{"formula": "CaPbMo2O8", "sg": "I-4", "case": "neutral Cu interstitial, 24-site supercell", "xc": "r2SCAN", "maximum change in position of a host atom [Å]": 0.205}
{"formula": "Hf3NbO8", "sg": "Pmm2", "case": "neutral F interstitial, 24-site supercell", "xc": "PBE", "maximum change in position of a host atom [Å]": 0.714}
{"formula": "Li2Sr2CTe", "sg": "Pmn21", "case": "neutral Li vacancy (11-fold site), 24-site supercell", "xc": "PBEsol", "maximum change in position of a host atom [Å]": 0.247}
{"formula": "Mg2CdZn2O5", "sg": "Cm", "case": "neutral Cd self-interstitial, 30-site supercell", "xc": "r2SCAN", "maximum change in position of a host atom [Å]": 2.392}